Calculated properties

Compound; System; Method; Remark; Result
gas-phase reaction MoOBr3 + NH3 → MoOBr2(NH2) + HBr; -; transition-state theory on CCSD(T)//PBE0-D3(BJ); "not checked against measurements; the barrier from the reactants' complex may be much higher"; "log10 of the pseudo-first-order rate constant in s⁻¹ at 100 Pa of co-reactant and 200 °C -3.3; log10 of the pseudo-first-order rate constant in s⁻¹ at 100 Pa of co-reactant and 300 °C -2.3; log10 of the pseudo-first-order rate constant in s⁻¹ at 100 Pa of co-reactant and 400 °C -1.6"
gas-phase reaction Ga(NEt2)3 + HF → GaF(NEt2)2 + HNEt2; -; transition-state theory on PBE0-D3(BJ); "not checked against measurements; the reactants first form a complex; the barrier from the reactants' complex may be much higher; at the collision or kT/h limit"; log10 of the pseudo-first-order rate constant in s⁻¹ at 100 Pa of co-reactant and 300 °C 6.9
the gas-phase reaction TiCp(NMe2)3 + H2O → Ti(NMe2)3(OH) + CpH; -; transition-state theory on r2SCAN-D4//PBE0-D3(BJ); "not checked against measurements; the barrier from the reactants' complex may be much higher"; "log10 of the pseudo-first-order rate constant in s⁻¹ at 100 Pa of co-reactant and 200 °C -4.9; log10 of the pseudo-first-order rate constant in s⁻¹ at 100 Pa of co-reactant and 300 °C -3.7; log10 of the pseudo-first-order rate constant in s⁻¹ at 100 Pa of co-reactant and 400 °C -2.8"
gas-phase reaction CoI2 + SiH4 → CoHI + SiH3I; -; transition-state theory on PBE0-D3(BJ); "not checked against measurements; the saddle lies below the separated products; spin-orbit coupling is treated only roughly; oxidative addition wasn't searched"; "log10 of the pseudo-first-order rate constant in s⁻¹ at 100 Pa of co-reactant and 200 °C -3.6; log10 of the pseudo-first-order rate constant in s⁻¹ at 100 Pa of co-reactant and 300 °C -2.2; log10 of the pseudo-first-order rate constant in s⁻¹ at 100 Pa of co-reactant and 400 °C -1.3"
gas-phase reaction ZrCp(NMe2)3 + NH3 → Zr(NH2)(NMe2)3 + CpH; -; transition-state theory on CCSD(T)//PBE0-D3(BJ); "not checked against measurements; the barrier from the reactants' complex may be much higher"; "log10 of the pseudo-first-order rate constant in s⁻¹ at 100 Pa of co-reactant and 200 °C -12.6; log10 of the pseudo-first-order rate constant in s⁻¹ at 100 Pa of co-reactant and 300 °C -10.0; log10 of the pseudo-first-order rate constant in s⁻¹ at 100 Pa of co-reactant and 400 °C -8.2"
gas-phase reaction SiMe3Cl + H2O → SiMe2Cl(OH) + CH4; -; transition-state theory on PBE0-D3(BJ); "not checked against measurements; the barrier from the reactants' complex may be much higher"; "log10 of the pseudo-first-order rate constant in s⁻¹ at 100 Pa of co-reactant and 200 °C -16.9; log10 of the pseudo-first-order rate constant in s⁻¹ at 100 Pa of co-reactant and 300 °C -13.5; log10 of the pseudo-first-order rate constant in s⁻¹ at 100 Pa of co-reactant and 400 °C -11.1"
gas-phase reaction ZnCl2 + H2O → ZnCl(OH) + HCl; -; transition-state theory on PBE0-D3(BJ)//ωB97M-V; "not checked against measurements; the saddle lies below the separated products; the barrier from the reactants' complex may be much higher"; "log10 of the pseudo-first-order rate constant in s⁻¹ at 100 Pa of co-reactant and 200 °C -2.4; log10 of the pseudo-first-order rate constant in s⁻¹ at 100 Pa of co-reactant and 300 °C -0.7; log10 of the pseudo-first-order rate constant in s⁻¹ at 100 Pa of co-reactant and 400 °C 0.0"
gas-phase reaction Ga(NMe2)3 + H2S → Ga(NMe2)2(SH) + HNMe2; -; transition-state theory on ωB97M(2)//PBE0-D3(BJ); "not checked against measurements; the reactants first form a complex; the barrier from the reactants' complex may be much higher"; "log10 of the pseudo-first-order rate constant in s⁻¹ at 100 Pa of co-reactant and 200 °C 2.0; log10 of the pseudo-first-order rate constant in s⁻¹ at 100 Pa of co-reactant and 300 °C 2.1; log10 of the pseudo-first-order rate constant in s⁻¹ at 100 Pa of co-reactant and 400 °C 2.1"
gas-phase reaction MoCl4(PMe3)2 + SiH4 → MoHCl3(PMe3)2 + SiH3Cl; -; transition-state theory on ωB97M(2)//PBE0-D3(BJ); "not checked against measurements; oxidative addition wasn't searched"; "log10 of the pseudo-first-order rate constant in s⁻¹ at 100 Pa of co-reactant and 200 °C -15.3; log10 of the pseudo-first-order rate constant in s⁻¹ at 100 Pa of co-reactant and 300 °C -12.4; log10 of the pseudo-first-order rate constant in s⁻¹ at 100 Pa of co-reactant and 400 °C -10.4"
gas-phase reaction ZnMe2 + H2O → ZnMe(OH) + CH4; -; transition-state theory on ωB97M-V//PBE0-D3(BJ); "not checked against measurements; the barrier from the reactants' complex may be much higher"; "log10 of the pseudo-first-order rate constant in s⁻¹ at 100 Pa of co-reactant and 200 °C -5.3; log10 of the pseudo-first-order rate constant in s⁻¹ at 100 Pa of co-reactant and 300 °C -3.6; log10 of the pseudo-first-order rate constant in s⁻¹ at 100 Pa of co-reactant and 400 °C -2.5"
gas-phase reaction P(NEtMe)3 + H2O → P(NEtMe)2(OH) + HNEtMe; -; transition-state theory on ωB97M(2)//PBE0-D3(BJ); "not checked against measurements; the barrier from the reactants' complex may be much higher"; "log10 of the pseudo-first-order rate constant in s⁻¹ at 100 Pa of co-reactant and 200 °C -13.1; log10 of the pseudo-first-order rate constant in s⁻¹ at 100 Pa of co-reactant and 300 °C -10.5; log10 of the pseudo-first-order rate constant in s⁻¹ at 100 Pa of co-reactant and 400 °C -8.7"
gas-phase reaction Ge(OiPr)4 + HF → GeF(OiPr)3 + iPrOH; -; transition-state theory on ωB97M-V//PBE0-D3(BJ); "not checked against measurements; the barrier from the reactants' complex may be much higher"; "log10 of the pseudo-first-order rate constant in s⁻¹ at 100 Pa of co-reactant and 200 °C 0.3; log10 of the pseudo-first-order rate constant in s⁻¹ at 100 Pa of co-reactant and 300 °C 0.7; log10 of the pseudo-first-order rate constant in s⁻¹ at 100 Pa of co-reactant and 400 °C 1.1"
the gas-phase reaction WOBr4 + H2 → W(O)HBr3 + HBr; -; transition-state theory on r2SCAN-D4//PBE0-D3(BJ); not checked against measurements; "log10 of the pseudo-first-order rate constant in s⁻¹ at 100 Pa of co-reactant and 200 °C -7.4; log10 of the pseudo-first-order rate constant in s⁻¹ at 100 Pa of co-reactant and 300 °C -5.4; log10 of the pseudo-first-order rate constant in s⁻¹ at 100 Pa of co-reactant and 400 °C -4.1"
gas-phase reaction Rh(acac)3 + H2 → RhH(acac)2 + Hacac; acac: acetylacetonato; transition-state theory on r2SCAN-D4//PBE0-D3(BJ); "not checked against measurements; oxidative addition wasn't searched"; "log10 of the pseudo-first-order rate constant in s⁻¹ at 100 Pa of co-reactant and 200 °C -12.4; log10 of the pseudo-first-order rate constant in s⁻¹ at 100 Pa of co-reactant and 300 °C -9.3; log10 of the pseudo-first-order rate constant in s⁻¹ at 100 Pa of co-reactant and 400 °C -7.0"
the gas-phase reaction Ru(EtCp)Et(CO)2 + H2 → Ru(EtCp)H(CO)2 + C2H6; -; transition-state theory on PBE0-D3(BJ); "not checked against measurements; oxidative addition wasn't searched"; "log10 of the pseudo-first-order rate constant in s⁻¹ at 100 Pa of co-reactant and 200 °C -15.6; log10 of the pseudo-first-order rate constant in s⁻¹ at 100 Pa of co-reactant and 300 °C -12.1; log10 of the pseudo-first-order rate constant in s⁻¹ at 100 Pa of co-reactant and 400 °C -9.7"
gas-phase reaction TaEt5 + H2O → TaEt4(OH) + C2H6; -; transition-state theory on r2SCAN-D4//PBE0-D3(BJ); "not checked against measurements; the barrier from the reactants' complex may be much higher"; "log10 of the pseudo-first-order rate constant in s⁻¹ at 100 Pa of co-reactant and 200 °C 1.3; log10 of the pseudo-first-order rate constant in s⁻¹ at 100 Pa of co-reactant and 300 °C 1.4; log10 of the pseudo-first-order rate constant in s⁻¹ at 100 Pa of co-reactant and 400 °C 1.6"